Simulation summary

* ScTaO4 [Cmmm], -2.4% biaxial strain in the (001) plane: DFT-PBE (remark: without LO-TO splitting) highest-frequency Γ mode without LO–TO splitting 837 cm^-1